Computed values

Crystal	Case	Theory	Remark	log10 of the uptake rate ratio of Mo(110) to Si3N4 at 150 °C	log10 of the uptake rate ratio of Mo(110) to Si3N4 at 250 °C	log10 of the uptake rate ratio of Mo(110) to Si3N4 at 350 °C
pristine Mo(110) compared with an amorphous Si3N4 surface carrying 4.3 NH2 and 4.3 NH groups per nm²	initial uptake of Mo(CO)6 after the inhibitor 2,2,6,6-tetramethyl-3,5-heptanedione (enol) (100 Pa; a full layer wherever it stays), partial pressure of the precursor: 10 Pa	transition-state theory on optB88-vdW//r2SCAN+rVV10 (no better than guessing on published processes)	r2SCAN+rVV10 missed its lab check on sticking probabilities; first steps on ideal surfaces, not a film's selectivity; one patch of a glass that a learned potential made; the slab has a lower form; this approach missed its lab check on selectivity; uptake on Mo(110) is rough	21.4	17.1	14.1